Calculated properties

Q: What does HSE06 hybrid DFT give for Lu2Te3 [#166]?
A: The calculated band gap is 1.57 eV.

Task: estimate the HSE06 hybrid DFT result for Cs2NdDySe2S2 [Pm] (remark: 4f levels left out).
Answer: calculated band gap 2.67 eV